Mn4AlGe [Pmc21] was studied in r²SCAN, where its mean Bader charge on manganese atoms equals 0.08 e, its mean Bader charge on aluminum atoms equals 0.62 e and its mean Bader charge on germanium atoms equals -0.95 e.
Within r²SCAN, Mg2CoRhSb2 [Ibam] is found to have a volume per atom of 18.9 Å^3/atom.
the La-Co-Cu compound LaCo3Cu2 [P6/mmm] was studied in r²SCAN, where its mean imaginary dielectric constant ε₂ due to interband transitions at wavelengths of 800 to 2500 nm equals 33.
ScTiIrZn [F-43m] was studied in r²SCAN, where its volume-normalized absorption cross section of a small nanosphere in water (400–700 nm) equals 16 μm²/μm³ and its volume-normalized absorption cross section of a small nanosphere in water (700–1350 nm) equals 5.1 μm²/μm³.
Within r²SCAN, Ti2WC3 (titanium tungsten carbide) [C2/m] is found to have a (ρλ)_max (worst transport axis) of 14.9 ×10⁻¹⁶ Ω m².
Within r²SCAN, K2Mg2(SO4)3 [P213] is found to have a mean Bader charge on potassium atoms of 0.90 e, a mean Bader charge on magnesium atoms of 1.80 e, a mean Bader charge on sulfur atoms of 4.13 e and a mean Bader charge on oxygen atoms of -1.48 e.
AmTiSiO5 [Cc] was studied in r2SCAN+U, where its energy above the convex hull equals 0.0 meV atom⁻¹, its crystal density equals 6.81 g/cm3 and its formation enthalpy with spin-orbit coupling equals -3.291 eV/atom.
Fr2HF [I41/amd] was studied in HSE06, where its calculated Eg equals 3.57 eV.